First-principles data

Within HSE06 hybrid DFT, a substitutional P impurity at the O site (P_{O}) in monoclinic hafnium oxide (O site surrounded by 3 Hf atoms averaging 2.08 Å away, m_tot(q = +1) = 0 μB, m_tot(q = 0) = 1 μB) (remark: it has rearranged away from the named sites; a lower electronic state was found; one charge is never the lowest (negative U); the host also self-traps holes; such values missed their lab check) is found to have an emission bandwidth at 0 K for hole capture by a center of charge 0 of 0.45 eV. Within HISS, a substitutional S impurity at the N site (S_{N}) in β-silicon nitride (P6₃/m) (N site type: 3 × Si at mean 1.74 Å, spin polarization 1 μB at q = -2 and 0 μB at q = -3, metastable minimum used for q = -3) (remark: it has rearranged away from the named sites; one charge is never the lowest (negative U); such values missed their lab check) is found to have an emission bandwidth at 0 K for hole capture by a center of charge -3 of 0.57 eV.